Simulation summary

Task: estimate the r2SCAN with HSE06 band edges result for a Re_Nb center in ferroelectric LN (remark: spin-orbit coupling matters here, and is left out; less sure for a partly filled d or f shell; a charge may not be stable; the host's gap is unsure).
Answer: (2+/1+) CTL above the VBM 3.04 eV, (2+/1+) CTL below the CBM 1.99 eV, (1+/0) CTL above the VBM 3.27 eV, (1+/0) CTL below the CBM 1.76 eV, (0/1-) CTL above the VBM 3.46 eV and (0/1-) CTL below the CBM 1.58 eV

Task: estimate the DD-RSH-CAM result for a Ta_i center in monoclinic As2Se3 (arsenic(III) selenide) (C2/m) (remark: a lower state may be missing; the guest may have taken a host atom's site; spin-orbit coupling matters here, and is left out; less sure for a partly filled d or f shell; a charge may not be stable; an unsure finite-size correction; this method missed its lab check).
Answer: (5+/3+) CTL above the VBM 0.12 eV and (5+/3+) CTL below the CBM 0.82 eV

Q: What does r2SCAN+rVV10 give for a vacancy of Pt beside an adatom of H in free-standing monolayer 1T-PtSe2 (remark: an unsure charge correction; such values missed their lab check)?
A: The (1-/2-) CTL above the VBM is 2.16 eV, the (1-/2-) CTL below the CBM is -0.59 eV and the defect level ε(-1/-2) with respect to the vacuum level is -3.79 eV.

Task: estimate the DD-r2SCAN result for a Bi_Si center in orthorhombic Si2N2O (disilicon dinitride oxide) (Cmc21) (total spin moment of 1 μB in the 0 charge state and 0 μB in the -1 charge state).
Answer: (0/1-) CTL above the VBM 3.34 eV and (0/1-) CTL below the CBM 4.71 eV

Task: estimate the DD-RSH-CAM result for B on Ca's site in CaF2 (Fm-3m) (remark: a charge may not be stable; the host's gap may be too wide; this method missed its lab check).
Answer: (2-/3-) CTL above the VBM 12.26 eV and (2-/3-) CTL below the CBM 1.08 eV

Q: What does DD-r2SCAN give for Si on N's site next to interstitial H in β-Si3N4 (P63/m) (on the N site with 3 Si neighbours at a mean 1.74 Å, net spin 1 μB at charge -1 and 0 μB at charge -2, in a metastable form at charge -2) (remark: one charge is never the lowest (negative U); the pair isn't bound at some charges)?
A: The (1-/2-) CTL above the VBM is 5.16 eV and the (1-/2-) CTL below the CBM is 1.79 eV.

Q: What does dielectric-dependent range-separated hybrid r2SCAN give for In-for-P substitution in suspended monolayer black phosphorus (remark: such values missed their lab check)?
A: The (0/1-) CTL above the VBM is 1.79 eV, the (0/1-) CTL below the CBM is 0.36 eV and the defect level ε(0/-1) with respect to the vacuum level is -3.97 eV.

Q: What does DD-RSH-CAM give for a P_Mg center in cubic MgZn3Se4 (P-43m) (atomically ordered alloy)?
A: The (1+/0) CTL above the VBM is 2.11 eV, the (1+/0) CTL below the CBM is 1.26 eV, the (0/1-) CTL above the VBM is 2.61 eV and the (0/1-) CTL below the CBM is 0.76 eV.